We ran DFT (PBEsol) on CaAl2Se4 (space group I-4) and found that its E$_{form}$ is -1.14 eV atom⁻¹.